CoAlCl₆ (C2/m, no. 12) was studied in rev-vdW-DF2, where its formation energy per atom equals -1.26 eV/atom.
Within LDA, PbS₂ (I4/mcm, no. 140) (remark: doubtful: it includes the strain energy of another functional's geometry) is found to have a formation energy per atom of -0.41 eV/atom.
V₃Pt (Pm3̄m, no. 221) was studied in r2SCAN, where its formation energy per atom equals -0.27 eV/atom.
ZnWO₄ (P1, no. 1) was studied in WC (remark: doubtful: it includes the strain energy of another functional's geometry), where its formation energy per atom equals -1.94 eV/atom. In experiments on ZnWO4 (P2/c), the formation enthalpy is -293 kcal/mol (298 K).
ZrVW (Imma, no. 74) was studied in PBEsol, where its formation energy per atom equals -0.08 eV/atom.
Al₄Ir₃RhCo₂ (Amm2, no. 38) was studied in rMS-RPBEl (remark: doubtful: it includes the strain energy of another functional's geometry), where its formation energy per atom equals -0.56 eV/atom.
Within PBEsol, Zn₂Cd₃S₃Se₂ (R3m, no. 160) is found to have a formation energy per atom of -0.61 eV/atom.
VPt2S2Se4 (P3m1) (spins ferromagnetic) was studied in LDA (remark: doubtful: it includes the strain energy of another functional's geometry), where its formation energy per atom equals -0.50 eV/atom.
W₃BC₃ (Imm2, no. 44) was studied in BEEF-vdW, where its formation energy per atom equals 0.75 eV/atom.
Within HSE06, La3Pt2O7 (I4/mmm) (remark: doubtful: it includes the strain energy of another functional's geometry) is found to have a formation energy per atom of -1.99 eV/atom.
Within PET-OMAD-S+D3(BJ) (machine-learned potential), LuInS₃ (Cmc2₁, no. 36) is found to have a formation energy per atom of -1.29 eV/atom.
Within rVV10, W₃TaS₆Se₂ (P3m1, no. 156) is found to have a formation energy per atom of -0.83 eV/atom.
Within SevenNet-0 (machine-learned potential), HgSnSe (R3m, no. 160) is found to have a formation energy per atom of -0.20 eV/atom.
Pb₃CdSnTe₅ (R3m, no. 160) was studied in PBEsol, where its formation energy per atom equals -0.33 eV/atom.
Within HSE06, Na₂LiSbSe₄ (I4̄, no. 82) (remark: doubtful: it includes the strain energy of another functional's geometry) is found to have a formation energy per atom of -0.83 eV/atom.
Within r2SCAN, Sc₆TeSe₄ (C2/m, no. 12) is found to have a formation energy per atom of -1.53 eV/atom.